Relaxed structures from a DFT study of SiH2Cl adsorbed on Si-terminated CoSi2(111) precovered with 1.8 PF3 per nm²

They can include metastable forms and reference structures, such as a clean host or a free molecule. Learned potentials proposed many of the starting structures, and made any amorphous part.

A slab (ClCo36F6H2P2Si73), relaxed in rev-vdW-DF2 with the first 54 atoms held:
120
Lattice="11.3475 0 0 -5.6737 9.8272 0 0 0 27.5" pbc="T T F"
Si 0 2.184 6
Si 3.783 2.184 6
Si 7.565 2.184 6
Si -1.891 5.46 6
Si 1.891 5.46 6
Si 5.674 5.46 6
Si -3.782 8.735 6
Si 0 8.735 6
Si 3.783 8.735 6
Co 1.891 1.092 6.772
Co 5.674 1.092 6.772
Co 9.456 1.092 6.772
Co 0 4.368 6.772
Co 3.783 4.368 6.772
Co 7.565 4.368 6.772
Co -1.891 7.643 6.772
Co 1.891 7.643 6.772
Co 5.674 7.643 6.772
Si 0 0 7.544
Si 3.783 0 7.544
Si 7.565 0 7.544
Si -1.891 3.276 7.544
Si 1.891 3.276 7.544
Si 5.674 3.276 7.544
Si -3.783 6.552 7.544
Si 0 6.552 7.544
Si 3.783 6.552 7.544
Si 1.891 1.092 9.088
Si 5.674 1.092 9.088
Si 9.456 1.092 9.088
Si 0 4.368 9.088
Si 3.783 4.368 9.088
Si 7.565 4.368 9.088
Si -1.891 7.643 9.088
Si 1.891 7.643 9.088
Si 5.674 7.643 9.088
Co 0 0 9.861
Co 3.783 0 9.861
Co 7.565 0 9.861
Co -1.891 3.276 9.861
Co 1.891 3.276 9.861
Co 5.674 3.276 9.861
Co -3.783 6.552 9.861
Co 0 6.552 9.861
Co 3.783 6.552 9.861
Si 0 2.184 10.633
Si 3.783 2.184 10.633
Si 7.565 2.184 10.633
Si -1.891 5.46 10.633
Si 1.891 5.46 10.633
Si 5.674 5.46 10.633
Si -3.782 8.735 10.633
Si 0 8.735 10.633
Si 3.783 8.735 10.633
Si 3.787 0.006 12.174
Si -1.886 3.296 12.179
Si 1.876 3.261 12.183
Si 5.699 3.262 12.184
Si 0.014 6.541 12.174
Si 7.561 6.542 12.174
Si 3.788 6.571 12.184
Si -5.65 9.814 12.179
Si 1.878 9.814 12.179
Co 3.788 2.193 12.929
Co 1.907 5.449 12.93
Co 5.669 5.45 12.931
Co -0.023 2.167 12.958
Co 7.597 2.168 12.957
Co -1.886 5.485 12.964
Co -3.753 8.717 12.957
Co -0.021 8.716 12.958
Co 3.787 8.764 12.959
Si 1.893 1.091 13.686
Si 5.675 1.091 13.685
Si 0.003 4.367 13.696
Si 3.783 4.367 13.722
Si 7.566 4.367 13.696
Si 1.893 7.641 13.689
Si 5.676 7.641 13.69
Si 9.456 1.092 13.759
Si -1.892 7.643 13.75
Si 3.774 2.226 15.218
Si 1.918 5.441 15.217
Si 5.631 5.442 15.218
Si -0.047 2.168 15.261
Si 7.596 2.166 15.259
Si -1.9 5.522 15.263
Si -3.74 8.709 15.255
Si -0.059 8.709 15.256
Si 3.774 8.784 15.26
Co 1.88 1.097 15.979
Co 5.666 1.097 15.978
Co -0.007 4.373 15.998
Co 7.553 4.371 15.998
Co 1.881 7.645 15.985
Co 5.664 7.645 15.987
Co 3.773 4.364 16.165
Co 9.447 1.097 16.397
Co -1.901 7.651 16.4
Si 1.844 3.254 16.645
Si 5.701 3.254 16.645
Si 3.772 6.604 16.628
Si -5.591 9.78 16.645
Si 1.788 9.779 16.643
Si 3.773 0.123 16.651
Si -1.9 3.385 16.651
Si 0.086 6.503 16.658
Si 7.458 6.502 16.657
P 9.441 1.095 18.466
Si 3.771 4.482 18.502
P -1.904 7.663 18.467
H 2.563 5.168 19.071
H 4.983 5.16 19.071
F 3.769 9.549 19.25
F -0.722 1.777 19.258
F 8.254 1.774 19.255
F -1.895 6.297 19.264
F -3.094 8.342 19.255
F -0.724 8.358 19.255
Cl 3.765 2.61 19.496

A slab (ClCo36F6H2P2Si73), relaxed in rev-vdW-DF2 with the first 54 atoms held:
120
Lattice="11.3475 0 0 -5.6737 9.8272 0 0 0 27.5" pbc="T T F"
Si 0 2.184 6
Si 3.783 2.184 6
Si 7.565 2.184 6
Si -1.891 5.46 6
Si 1.891 5.46 6
Si 5.674 5.46 6
Si -3.782 8.735 6
Si 0 8.735 6
Si 3.783 8.735 6
Co 1.891 1.092 6.772
Co 5.674 1.092 6.772
Co 9.456 1.092 6.772
Co 0 4.368 6.772
Co 3.783 4.368 6.772
Co 7.565 4.368 6.772
Co -1.891 7.643 6.772
Co 1.891 7.643 6.772
Co 5.674 7.643 6.772
Si 0 0 7.544
Si 3.783 0 7.544
Si 7.565 0 7.544
Si -1.891 3.276 7.544
Si 1.891 3.276 7.544
Si 5.674 3.276 7.544
Si -3.783 6.552 7.544
Si 0 6.552 7.544
Si 3.783 6.552 7.544
Si 1.891 1.092 9.088
Si 5.674 1.092 9.088
Si 9.456 1.092 9.088
Si 0 4.368 9.088
Si 3.783 4.368 9.088
Si 7.565 4.368 9.088
Si -1.891 7.643 9.088
Si 1.891 7.643 9.088
Si 5.674 7.643 9.088
Co 0 0 9.861
Co 3.783 0 9.861
Co 7.565 0 9.861
Co -1.891 3.276 9.861
Co 1.891 3.276 9.861
Co 5.674 3.276 9.861
Co -3.783 6.552 9.861
Co 0 6.552 9.861
Co 3.783 6.552 9.861
Si 0 2.184 10.633
Si 3.783 2.184 10.633
Si 7.565 2.184 10.633
Si -1.891 5.46 10.633
Si 1.891 5.46 10.633
Si 5.674 5.46 10.633
Si -3.782 8.735 10.633
Si 0 8.735 10.633
Si 3.783 8.735 10.633
Si 0.005 0.011 12.172
Si 1.914 3.261 12.185
Si 5.678 3.295 12.181
Si 9.442 3.261 12.183
Si -3.769 6.542 12.173
Si 3.776 6.541 12.173
Si 0.005 6.568 12.182
Si -1.909 9.811 12.179
Si 1.918 9.812 12.179
Co 0.004 2.195 12.934
Co -1.875 5.449 12.934
Co 1.882 5.447 12.938
Co 3.811 2.164 12.955
Co 7.544 2.164 12.955
Co 5.677 5.484 12.961
Co -3.808 8.719 12.96
Co 3.816 8.719 12.955
Co 0.004 8.761 12.955
Si 1.891 1.092 13.694
Si 9.457 1.09 13.692
Si -0.001 4.37 13.73
Si 3.781 4.364 13.691
Si 7.567 4.364 13.692
Si -1.89 7.64 13.681
Si 1.894 7.641 13.679
Si 5.673 1.095 13.754
Si 5.673 7.64 13.75
Si -0.011 2.227 15.22
Si -1.869 5.449 15.224
Si 1.84 5.449 15.232
Si 3.813 2.165 15.257
Si 7.516 2.164 15.259
Si 5.666 5.516 15.258
Si -3.842 8.711 15.256
Si 3.829 8.71 15.252
Si -0.01 8.801 15.255
Co 1.879 1.098 15.996
Co 9.448 1.092 15.993
Co 3.766 4.37 15.986
Co 7.557 4.369 15.991
Co -1.9 7.652 15.969
Co 1.887 7.655 15.965
Co -0.02 4.375 16.18
Co 5.663 1.1 16.395
Co 5.667 7.644 16.4
Si 9.402 3.238 16.637
Si 1.919 3.251 16.639
Si 3.675 6.501 16.644
Si -1.993 9.775 16.644
Si 1.971 9.776 16.643
Si -0.009 0.113 16.659
Si 5.661 3.391 16.655
Si -3.688 6.499 16.653
Si 0.003 6.652 16.689
Si -0.139 4.802 18.351
H 0.015 6.487 18.383
P 5.655 1.091 18.461
P 5.661 7.642 18.464
H -1.372 4.826 19.194
F -0.022 9.54 19.245
F 4.47 1.769 19.262
F 6.839 1.765 19.266
F 5.657 6.271 19.255
F -4.503 8.321 19.267
F 4.476 8.324 19.261
Cl 1.411 4.369 19.677

A slab (ClCo36F6H2P2Si73), relaxed in rev-vdW-DF2 with the first 54 atoms held:
120
Lattice="11.3475 0 0 -5.6737 9.8272 0 0 0 27.5" pbc="T T F"
Si 0 2.184 6
Si 3.783 2.184 6
Si 7.565 2.184 6
Si -1.891 5.46 6
Si 1.891 5.46 6
Si 5.674 5.46 6
Si -3.782 8.735 6
Si 0 8.735 6
Si 3.783 8.735 6
Co 1.891 1.092 6.772
Co 5.674 1.092 6.772
Co 9.456 1.092 6.772
Co 0 4.368 6.772
Co 3.783 4.368 6.772
Co 7.565 4.368 6.772
Co -1.891 7.643 6.772
Co 1.891 7.643 6.772
Co 5.674 7.643 6.772
Si 0 0 7.544
Si 3.783 0 7.544
Si 7.565 0 7.544
Si -1.891 3.276 7.544
Si 1.891 3.276 7.544
Si 5.674 3.276 7.544
Si -3.783 6.552 7.544
Si 0 6.552 7.544
Si 3.783 6.552 7.544
Si 1.891 1.092 9.088
Si 5.674 1.092 9.088
Si 9.456 1.092 9.088
Si 0 4.368 9.088
Si 3.783 4.368 9.088
Si 7.565 4.368 9.088
Si -1.891 7.643 9.088
Si 1.891 7.643 9.088
Si 5.674 7.643 9.088
Co 0 0 9.861
Co 3.783 0 9.861
Co 7.565 0 9.861
Co -1.891 3.276 9.861
Co 1.891 3.276 9.861
Co 5.674 3.276 9.861
Co -3.783 6.552 9.861
Co 0 6.552 9.861
Co 3.783 6.552 9.861
Si 0 2.184 10.633
Si 3.783 2.184 10.633
Si 7.565 2.184 10.633
Si -1.891 5.46 10.633
Si 1.891 5.46 10.633
Si 5.674 5.46 10.633
Si -3.782 8.735 10.633
Si 0 8.735 10.633
Si 3.783 8.735 10.633
Si 7.572 0 12.165
Si 11.335 0.005 12.187
Si -1.86 3.268 12.187
Si 1.892 3.299 12.181
Si 5.654 3.264 12.181
Si 0.005 6.547 12.169
Si 3.773 6.539 12.175
Si -3.77 6.567 12.189
Si -1.872 9.817 12.181
Co 7.57 2.185 12.903
Co -1.869 5.452 12.935
Co 5.672 5.456 12.914
Co 0.032 8.724 12.946
Co 0.034 2.19 12.996
Co 3.756 2.169 12.957
Co 1.875 5.477 12.995
Co 3.763 8.716 12.952
Co -3.78 8.766 12.96
Si 5.674 1.095 13.676
Si 9.453 1.094 13.675
Si 3.78 4.366 13.699
Si 7.569 4.369 13.666
Si -1.884 7.644 13.679
Si 1.889 7.644 13.747
Si 5.672 7.641 13.685
Si 1.892 1.095 13.782
Si -0.005 4.371 13.777
Si 7.537 2.214 15.178
Si -1.917 5.45 15.226
Si 5.68 5.447 15.197
Si 0.049 8.742 15.23
Si 3.722 8.71 15.247
Si 0.011 2.191 15.31
Si 3.76 2.173 15.263
Si 1.869 5.507 15.295
Si -3.792 8.764 15.267
Co 5.662 1.104 15.978
Co 9.442 1.097 15.957
Co 3.76 4.369 16.003
Co 7.557 4.375 15.977
Co 5.661 7.647 15.984
Co -1.893 7.655 15.968
Co -0.034 4.376 16.245
Co 1.881 1.089 16.411
Co 1.882 7.657 16.395
Si -0.097 6.584 16.626
Si 7.551 6.55 16.648
Si -1.796 9.779 16.635
Si 5.56 9.779 16.632
Si 7.554 0.143 16.651
Si 9.362 3.23 16.692
Si 1.92 3.348 16.664
Si 5.676 3.29 16.669
Si 3.877 6.499 16.665
P 1.925 0.926 18.472
Si -0.274 4.487 18.517
P 1.96 7.752 18.452
H -0.753 5.771 19.133
Cl 9.417 3.214 19.221
F 3.153 8.474 19.199
F -3.624 9.337 19.166
F 0.698 1.434 19.337
F 3.054 1.658 19.305
F 2.016 6.402 19.292
F 0.784 8.42 19.275
H 0.822 4.008 19.406

A slab (ClCo36F6H2P2Si73), relaxed in rev-vdW-DF2 with the first 54 atoms held:
120
Lattice="11.3475 0 0 -5.6737 9.8272 0 0 0 27.5" pbc="T T F"
Si 0 2.184 6
Si 3.783 2.184 6
Si 7.565 2.184 6
Si -1.891 5.46 6
Si 1.891 5.46 6
Si 5.674 5.46 6
Si -3.782 8.735 6
Si 0 8.735 6
Si 3.783 8.735 6
Co 1.891 1.092 6.772
Co 5.674 1.092 6.772
Co 9.456 1.092 6.772
Co 0 4.368 6.772
Co 3.783 4.368 6.772
Co 7.565 4.368 6.772
Co -1.891 7.643 6.772
Co 1.891 7.643 6.772
Co 5.674 7.643 6.772
Si 0 0 7.544
Si 3.783 0 7.544
Si 7.565 0 7.544
Si -1.891 3.276 7.544
Si 1.891 3.276 7.544
Si 5.674 3.276 7.544
Si -3.783 6.552 7.544
Si 0 6.552 7.544
Si 3.783 6.552 7.544
Si 1.891 1.092 9.088
Si 5.674 1.092 9.088
Si 9.456 1.092 9.088
Si 0 4.368 9.088
Si 3.783 4.368 9.088
Si 7.565 4.368 9.088
Si -1.891 7.643 9.088
Si 1.891 7.643 9.088
Si 5.674 7.643 9.088
Co 0 0 9.861
Co 3.783 0 9.861
Co 7.565 0 9.861
Co -1.891 3.276 9.861
Co 1.891 3.276 9.861
Co 5.674 3.276 9.861
Co -3.783 6.552 9.861
Co 0 6.552 9.861
Co 3.783 6.552 9.861
Si 0 2.184 10.633
Si 3.783 2.184 10.633
Si 7.565 2.184 10.633
Si -1.891 5.46 10.633
Si 1.891 5.46 10.633
Si 5.674 5.46 10.633
Si -3.782 8.735 10.633
Si 0 8.735 10.633
Si 3.783 8.735 10.633
Si 3.795 0.016 12.186
Si -1.882 3.272 12.175
Si 1.883 3.261 12.186
Si 5.701 3.259 12.184
Si 0.03 6.534 12.174
Si 7.556 6.533 12.185
Si 3.791 6.567 12.186
Si -5.664 9.821 12.168
Si 1.9 9.819 12.175
Co -1.881 5.454 12.927
Co -3.779 8.733 12.912
Co 0.012 8.728 12.927
Co -0.018 2.159 12.955
Co 3.793 2.208 12.967
Co 7.598 2.163 12.965
Co 1.928 5.439 12.973
Co 5.657 5.439 12.966
Co 3.795 8.763 12.959
Si 1.894 1.091 13.689
Si 5.681 1.086 13.691
Si 0.005 4.362 13.68
Si 7.572 4.364 13.688
Si -1.891 7.643 13.653
Si 1.9 7.642 13.684
Si 5.677 7.64 13.692
Si 9.461 1.089 13.759
Si 3.788 4.364 13.784
Si -1.887 5.495 15.223
Si -3.782 8.734 15.195
Si -0.025 8.706 15.222
Si -0.057 2.155 15.255
Si 3.773 2.209 15.279
Si 7.618 2.152 15.263
Si 1.914 5.448 15.298
Si 5.645 5.452 15.279
Si 3.783 8.798 15.26
Co -1.923 7.662 15.945
Co 1.872 1.101 15.988
Co 5.67 1.089 15.988
Co -0.005 4.358 15.961
Co 7.561 4.367 15.984
Co 1.902 7.653 15.97
Co 5.661 7.651 15.995
Co 9.451 1.098 16.4
Co 3.787 4.362 16.402
Si 3.76 0.005 16.633
Si 1.792 3.231 16.647
Si 5.764 3.223 16.63
Si 7.555 6.561 16.641
Si 1.793 9.772 16.649
Si -1.891 3.396 16.653
Si -0.01 6.55 16.69
Si 3.777 6.654 16.653
Si -5.584 9.776 16.674
P 9.438 1.105 18.469
P 3.838 4.314 18.469
Si -0.299 7.023 18.977
H -0.421 8.504 19.138
F 8.247 1.793 19.25
F 3.874 2.928 19.23
F 5.028 5.003 19.25
F -0.731 1.788 19.271
F 2.662 4.958 19.308
F 3.753 9.566 19.268
Cl -2.036 6.124 19.705
H 0.804 6.508 19.832

A slab (ClCo36F6H2P2Si73), relaxed in rev-vdW-DF2 with the first 54 atoms held:
120
Lattice="11.3475 0 0 -5.6737 9.8272 0 0 0 27.5" pbc="T T F"
Si 0 2.184 6
Si 3.783 2.184 6
Si 7.565 2.184 6
Si -1.891 5.46 6
Si 1.891 5.46 6
Si 5.674 5.46 6
Si -3.782 8.735 6
Si 0 8.735 6
Si 3.783 8.735 6
Co 1.891 1.092 6.772
Co 5.674 1.092 6.772
Co 9.456 1.092 6.772
Co 0 4.368 6.772
Co 3.783 4.368 6.772
Co 7.565 4.368 6.772
Co -1.891 7.643 6.772
Co 1.891 7.643 6.772
Co 5.674 7.643 6.772
Si 0 0 7.544
Si 3.783 0 7.544
Si 7.565 0 7.544
Si -1.891 3.276 7.544
Si 1.891 3.276 7.544
Si 5.674 3.276 7.544
Si -3.783 6.552 7.544
Si 0 6.552 7.544
Si 3.783 6.552 7.544
Si 1.891 1.092 9.088
Si 5.674 1.092 9.088
Si 9.456 1.092 9.088
Si 0 4.368 9.088
Si 3.783 4.368 9.088
Si 7.565 4.368 9.088
Si -1.891 7.643 9.088
Si 1.891 7.643 9.088
Si 5.674 7.643 9.088
Co 0 0 9.861
Co 3.783 0 9.861
Co 7.565 0 9.861
Co -1.891 3.276 9.861
Co 1.891 3.276 9.861
Co 5.674 3.276 9.861
Co -3.783 6.552 9.861
Co 0 6.552 9.861
Co 3.783 6.552 9.861
Si 0 2.184 10.633
Si 3.783 2.184 10.633
Si 7.565 2.184 10.633
Si -1.891 5.46 10.633
Si 1.891 5.46 10.633
Si 5.674 5.46 10.633
Si -3.782 8.735 10.633
Si 0 8.735 10.633
Si 3.783 8.735 10.633
Si -1.867 3.256 12.182
Si 1.895 3.292 12.179
Si 5.66 3.27 12.188
Si -3.782 6.577 12.185
Si 0.001 6.553 12.165
Si 3.791 6.553 12.17
Si -1.881 9.806 12.187
Si 1.908 9.82 12.176
Si 5.657 9.808 12.183
Co 7.574 2.179 12.917
Co -1.889 5.455 12.9
Co 1.891 5.49 12.949
Co 5.679 5.475 12.933
Co 0.031 2.162 12.956
Co 3.76 2.163 12.956
Co 0.031 8.72 12.955
Co 3.776 8.71 12.994
Co -3.798 8.756 12.993
Si 5.678 1.091 13.688
Si 9.46 1.089 13.701
Si -0.001 4.366 13.675
Si 3.781 4.372 13.671
Si 7.564 4.368 13.676
Si -1.887 7.639 13.68
Si 1.889 1.091 13.779
Si 1.893 7.644 13.751
Si 5.671 7.64 13.77
Si 7.564 2.216 15.201
Si -1.908 5.433 15.17
Si 1.857 5.521 15.238
Si 5.682 5.46 15.224
Si 0.015 2.184 15.261
Si 3.754 2.178 15.262
Si 0.046 8.711 15.25
Si 3.74 8.708 15.299
Si -3.802 8.755 15.304
Co 5.667 1.099 15.988
Co 9.456 1.094 16.005
Co -0.015 4.368 15.976
Co 3.763 4.38 15.953
Co 7.556 4.377 15.997
Co -1.895 7.646 15.968
Co 5.665 7.633 16.219
Co 1.89 1.102 16.408
Co 1.874 7.648 16.416
Si 5.666 3.287 16.648
Si 1.88 3.405 16.628
Si -3.715 6.519 16.643
Si -1.804 9.775 16.634
Si 11.261 0.005 16.662
Si 7.554 0.127 16.667
Si 9.437 3.29 16.677
Si -0.125 6.485 16.651
Si 3.8 6.472 16.661
P 2.001 1.244 18.468
Si 5.882 7.427 18.529
P 1.7 7.682 18.476
H -4.047 7.215 19.01
F 3.174 2.048 19.159
F 0.461 8.379 19.17
F 0.808 1.873 19.292
F 1.649 6.332 19.294
F 2.817 8.393 19.343
H 5.375 8.578 19.335
F -3.52 9.755 19.339
Cl 4.93 5.763 19.433

A slab (Co36F6P2Si72), relaxed in rev-vdW-DF2 with the first 54 atoms held:
116
Lattice="11.3475 0 0 -5.6737 9.8272 0 0 0 27.5" pbc="T T F"
Si 0 2.184 6
Si 3.783 2.184 6
Si 7.565 2.184 6
Si -1.891 5.46 6
Si 1.891 5.46 6
Si 5.674 5.46 6
Si -3.782 8.735 6
Si 0 8.735 6
Si 3.783 8.735 6
Co 1.891 1.092 6.772
Co 5.674 1.092 6.772
Co 9.456 1.092 6.772
Co 0 4.368 6.772
Co 3.783 4.368 6.772
Co 7.565 4.368 6.772
Co -1.891 7.643 6.772
Co 1.891 7.643 6.772
Co 5.674 7.643 6.772
Si 0 0 7.544
Si 3.783 0 7.544
Si 7.565 0 7.544
Si -1.891 3.276 7.544
Si 1.891 3.276 7.544
Si 5.674 3.276 7.544
Si -3.783 6.552 7.544
Si 0 6.552 7.544
Si 3.783 6.552 7.544
Si 1.891 1.092 9.088
Si 5.674 1.092 9.088
Si 9.456 1.092 9.088
Si 0 4.368 9.088
Si 3.783 4.368 9.088
Si 7.565 4.368 9.088
Si -1.891 7.643 9.088
Si 1.891 7.643 9.088
Si 5.674 7.643 9.088
Co 0 0 9.861
Co 3.783 0 9.861
Co 7.565 0 9.861
Co -1.891 3.276 9.861
Co 1.891 3.276 9.861
Co 5.674 3.276 9.861
Co -3.783 6.552 9.861
Co 0 6.552 9.861
Co 3.783 6.552 9.861
Si 0 2.184 10.633
Si 3.783 2.184 10.633
Si 7.565 2.184 10.633
Si -1.891 5.46 10.633
Si 1.891 5.46 10.633
Si 5.674 5.46 10.633
Si -3.782 8.735 10.633
Si 0 8.735 10.633
Si 3.783 8.735 10.633
Si -1.879 3.29 12.186
Si 1.883 3.255 12.187
Si 5.706 3.257 12.188
Si -3.77 6.545 12.174
Si 0.015 6.543 12.174
Si 3.796 6.569 12.187
Si -5.642 9.809 12.186
Si -1.88 9.82 12.174
Si 1.885 9.81 12.186
Co 3.795 2.176 12.916
Co 1.905 5.452 12.916
Co 5.687 5.452 12.916
Co -0.017 2.161 12.962
Co 7.604 2.162 12.962
Co -1.879 5.483 12.962
Co -3.746 8.714 12.961
Co -0.014 8.713 12.962
Co 3.794 8.762 12.962
Si 1.901 1.086 13.695
Si 5.68 1.086 13.694
Si 0.009 4.364 13.694
Si 3.791 4.363 13.68
Si 7.574 4.365 13.694
Si 1.899 7.637 13.694
Si 5.683 7.638 13.695
Si 9.463 1.088 13.788
Si -1.885 7.64 13.761
Si 3.783 2.211 15.206
Si 1.916 5.446 15.205
Si 5.651 5.446 15.205
Si -0.019 2.174 15.275
Si 7.585 2.172 15.274
Si -1.892 5.519 15.264
Si -3.731 8.706 15.263
Si -0.051 8.707 15.264
Si 3.782 8.757 15.275
Co 1.89 1.092 15.992
Co 5.673 1.092 15.991
Co -0.002 4.369 15.99
Co 3.781 4.368 15.999
Co 7.564 4.368 15.991
Co 1.889 7.645 15.99
Co 5.673 7.644 15.992
Co 9.455 1.093 16.392
Co -1.893 7.645 16.391
Si -1.893 3.383 16.644
Si -5.586 9.776 16.646
Si 1.798 9.775 16.645
Si 3.78 0.119 16.668
Si 1.896 3.283 16.672
Si 5.663 3.282 16.673
Si 0.099 6.495 16.667
Si 3.779 6.544 16.672
Si 7.461 6.494 16.667
P 9.45 1.096 18.461
P -1.896 7.644 18.459
F -0.712 1.78 19.254
F 8.266 1.78 19.255
F -1.894 6.276 19.253
F -3.079 8.326 19.258
F -0.711 8.327 19.256
F 3.777 9.555 19.254
